First-principles data

PBEsol, with the gap widened to HSE06's predicts that the barium zinc oxide BaZnO2 in P3121 (carriers: electrons) has a high-frequency dielectric constant with the band gap corrected to the HSE06 value of 3.7 and a total (electronic + ionic) dielectric constant with the gap shifted to that of HSE06 of 15.5.